PBE+D3(BJ) gives lead zirconium nitride (PbZrN₂) (P3m1) a hole mass (harmonic mean over directions) of 0.718 m_e.
DFT (r2SCAN) predicts that BVO₄ (I4̄) (under 4 GPa) (remark: doubtful) has a hole mass (harmonic mean over directions) of 2.863 m_e.
DFT-PBE predicts that Mg₃S₂Te (P3m1) has a hole mass (harmonic mean over directions) of 0.459 m_e, a shear modulus (Hill average) of 16.55 GPa, a Young's modulus (Hill average) of 44.28 GPa, an elastic constant C11 of 72.94 GPa and an elastic constant C12 of 33.03 GPa.
DFT-PBEsol predicts that SnSi₅Ge₆ (Cm) (ε_[010] = +1%, uniaxial) (remark: doubtful: the gap is so narrow that the bands may be inverted) has a hole mass (harmonic mean over directions) of 0.118 m_e.
DFT (LDA) predicts that Y2InGaO6 (P-6m2) (+2% uniaxial strain along [11-20]) has a hole mass (harmonic mean over directions) of 1.116 m_e.
DFT (LDA) predicts that ordered Ge₀.₁₂₅Si₀.₈₇₅ (R3m) (biaxial ε∥ = +2%, (0001) plane) has a hole mass (harmonic mean over directions) of 0.215 m_e, an energy relative to the unstrained cell of 10.82 meV/atom and a mean in-plane stress, positive in tension of 4.133 GPa.
WC predicts that zinc-blende SnC (F-43m) (remark: doubtful: the pseudopotential, basis or grid may have caused an error) has a hole mass (harmonic mean over directions) of 0.261 m_e.
DFT-PBE predicts that ordered Ga₀.₂Al₀.₈P (R3m) has a hole mass (harmonic mean over directions) of 0.321 m_e.
DFT (LDA) predicts that vacancy-ordered double perovskite Rb2TeCl6 (Fm-3m) (-2.4% biaxial strain in the (001) plane) has a hole mass (harmonic mean over directions) of 1.136 m_e, an energy relative to the unstrained cell of 4.994 meV/atom and a mean in-plane stress, positive in tension of -1.025 GPa.
DFT (r2SCAN) predicts that CdZnSi2O6 (R3) (+4.5% biaxial strain in the (0001) plane, other dimensions held) (remark: doubtful) has a hole mass (harmonic mean over directions) of 2.350 m_e.
DFT-PBE predicts that SnGe2SiS5 (Cm) (remark: doubtful) has a hole mass (harmonic mean over directions) of 0.661 m_e.
DFT (r2SCAN) predicts that ordered Sn₀.₁₂₅Si₀.₈₇₅C (P3m1) (biaxial ε∥ = +2.4%, (0001) plane) has a hole mass (harmonic mean over directions) of 0.629 m_e, an energy relative to the unstrained cell of 20.99 meV/atom and a mean in-plane stress, positive in tension of 12.13 GPa.
DFT-PBEsol predicts that tantalum oxide (Ta₂O₅) (Cm) has a hole mass (harmonic mean over directions) of 2.278 m_e.
DFT (LDA) gives ordered MgGe₀.₅Si₀.₅O₃ (R3) a hole mass (harmonic mean over directions) of 2.187 m_e.
DFT-PBEsol gives Pt₃Cs₂S₂Se₂ (Fmm2) a hole mass (harmonic mean over directions) of 1.002 m_e.
DFT (LDA) gives ScAlO3 (Cm) (-0.8% uniaxial strain along [100]) (remark: doubtful: the differences between the cells may be largely numerical noise or rounding) a hole mass (harmonic mean over directions) of 1.686 m_e.
DFT (r2SCAN) predicts that ordered AlP₀.₃₇₅As₀.₆₂₅ (Amm2) has a hole mass (harmonic mean over directions) of 0.332 m_e.
DFT-PBEsol gives a 2D slab of lead titanium oxide (PbTiO₃) a hole mass (harmonic mean over directions) of 1.862 m_e and a mean in-plane Young's modulus of the sheet of 93.34 N/m.
DFT-PBEsol gives ordered SrZr₀.₅Ti₀.₅O₃ (I4/m) (ε_[110] = -1.5%, uniaxial) (remark: doubtful) a hole mass (harmonic mean over directions) of 2.127 m_e.
DFT-PBEsol gives LaHfNO2 (I212121) a hole mass (harmonic mean over directions) of 1.089 m_e.
PBE+D3(BJ) gives vacancy-ordered double perovskite PbCs₂Cl₆ (remark: doubtful) a hole mass (harmonic mean over directions) of 2.111 m_e.
DFT-PBEsol predicts that ordered Al₀.₂₅Sc₀.₅In₀.₁₂₅Ga₀.₁₂₅N (Cmmm) has a hole mass (harmonic mean over directions) of 0.285 m_e.
MS2 gives Janus SnSSe (P3m1) (-0.75% biaxial strain in the (0001) plane) (remark: doubtful) a hole mass (harmonic mean over directions) of 0.631 m_e.
PBE+D3(BJ) predicts that AlB₇N₆P₂ (Cm) has a hole mass (harmonic mean over directions) of 0.417 m_e.